Simulation summary

r²SCAN predicts that Hf substituting for Nb in TaNb2P3 [P-6m2] (1 in 8) has a density of states within about 0.4 eV of the Fermi level of 0.296 states/eV per atom.
PBE+D3(BJ) gives niobium-site tantalum in SnNbS3Se [P3m1] (1 in 4) a density of states within about 0.4 eV of the Fermi level of 0.368 states/eV per atom.
vdW-DF-C09 gives TaSnS3Se [Pm] a density of states within about 0.4 eV of the Fermi level of 0.314 states/eV per atom.
GFN1-xTB (tight binding) gives selenium-site phosphorus in MoNbS2Se2 [P-6m2] (1 in 8) a density of states within about 0.4 eV of the Fermi level of 0.623 states/eV per atom.
PBE predicts that a neutral ruthenium vacancy in pyrite-type RuO2 (24-atom cell) has a density of states within about 0.4 eV of the Fermi level of 0.630 states/eV per atom.
PBEsol gives carbon-site oxygen in Nb4C2PS [P-6m2] (under +2.4% of biaxial strain in the (0001) plane, 1 in 8) a density of states within about 0.4 eV of the Fermi level of 0.437 states/eV per atom.
LDA predicts that a neutral tin vacancy (next to 1 Ge and 3 Sn) in ordered Sn0.25Ge0.75 [P3m1] (36-atom cell) has a density of states within about 0.4 eV of the Fermi level of 0.219 states/eV per atom.
r²SCAN gives Mn3Co3SO5 [P31m] (remark: not the ground state) a density of states within about 0.4 eV of the Fermi level of 0.539 states/eV per atom, a spin polarisation near the Fermi level of 15.21 % and a largest spin moment on one atom of 3.880 μB.